Simulation summary

With r2SCAN meta-GGA, we obtain for Co1 Ge1 H1 Mg1 [P4/nmm] (no spin) a density of 5.22 g/cm³, a cohesive energy of 3.20 eV/atom and a states at Fermi level of 0.27 per eV per atom. With r2SCAN meta-GGA, we obtain for Co7 Cr3 Ga6 [P-4m2] a volume of 12 Å³/atom.